Simulation summary

compound; space group; functional; result
Sr3RhZn; Pmmn, no. 59; r2SCAN; "electric field gradient Vzz at Rh 3.65 ×10²¹ V/m²; EFG asymmetry parameter η at the Rh site 0.45; electric field gradient Vzz at Zn -5.31 ×10²¹ V/m²; EFG asymmetry parameter η at the Zn site 0.38; Zn NQCC (absolute value) 15.7 MHz; highest NQR transition frequency for Zn 4.58 MHz"
Ra2EuUO6; P21/c, no. 14; r2SCAN; "mean Bader basin volume V_Bader of Ra 27.4 Å^3; mean Bader basin volume V_Bader of Eu 15.7 Å^3; mean Bader basin volume V_Bader of U 14.6 Å^3; mean Bader basin volume V_Bader of O 15.1 Å^3"
hexagonal cupric selenide; -; r2SCAN; "position of the reflectivity dip 430 nm; reflectance R(λ_dip) 14 %"
Na3AmF8; I4/mmm, no. 139; r2SCAN; "electric field gradient Vzz at F 8.90 ×10²¹ V/m²; EFG asymmetry parameter η at the F site 0.02"
Rb2PbP2O7; C2/c, no. 15; r2SCAN shifted to the HSE06 gap + SOC; "refractive index at 589 nm nearly normal to the ab plane 1.71; n (λ = 589 nm, E at 3° to a) 1.73; refractive index along the b axis at 589 nm 1.73"
KMnScF6; P-31c, no. 163; r2SCAN+U; μ_0M_s 0.39 T
Ta4CSe5; C2/m, no. 12; r2SCAN; "reflectance at 450 nm 41 %; reflectance at 550 nm 42 %; reflectance at 633 nm 46 %; reflectance at 650 nm 46 %"
BiGaAsO6; P-31c, no. 163; r2SCAN; "reflectance at 450 nm 18 %; reflectance at 550 nm 17 %; reflectance at 633 nm 17 %; reflectance at 650 nm 16 %"
MnSb4Se7; Cm, no. 8; r2SCAN+rVV10 shifted to the HSE06 gap; "RI (long-wavelength limit) 4.08; high-frequency dielectric constant 16.7; n(589 nm) 4.58; double refraction at long wavelengths 0.935; birefringence (λ = 589 nm) 0.717; energy at which direct absorption first reaches 1 per micrometre 0.97 eV"
CsIn3Br8; P-3m1, no. 164; r2SCAN+rVV10; "first-neighbor distance r(In–Br) 2.50 Å; first-neighbor distance r(Cs–Br) 3.65 Å"
Zn2SeS; P-4m2, no. 115; r2SCAN; "K/μ 2.19; speed of sound (longitudinal) 4.92 km s⁻¹; vt 2.62 km s⁻¹; vm 2.93 km s⁻¹; Debye temperature 316 K; lower limit of lattice thermal conductivity 0.74 W m⁻¹ K⁻¹"
Y2NiAl4Ge2; I4/mmm, no. 139; r2SCAN; "number of electrons in occupied 4d states per Y atom 2.3; occupied Y 4d band center relative to the Fermi level -2.65 eV; number of electrons in occupied 3d states per Ni atom 8.9; occupied Ni 3d band center relative to the Fermi level -3.19 eV; number of electrons in occupied 3p states per Al atom 2.1; occupied Al 3p band center relative to the Fermi level -4.44 eV"
V2WRh9; R-3m, no. 166; r2SCAN; "L* 88; CIE a* -1; CIELAB b* (+ yellow, − blue) -1; CIELAB chroma C* 2"
Ba3MgSn; P21/c, no. 14; r2SCAN; density of states at the Fermi level 0.59 per eV per atom
La2IrAgC; P4/mmm, no. 123; r2SCAN; resistivity × MFP, worst axis 21.1 ×10⁻¹⁶ Ω m²
Mg2Ir5SnB2; P4/mbm, no. 127; r2SCAN; "interband ε2 at 0.5 eV 46; interband ε2 at 0.75 eV 36; interband ε2 at 1 eV 17; interband ε2 at 1.25 eV 18; interband ε2 at 1.5 eV 15; interband ε2 at 2 eV 17"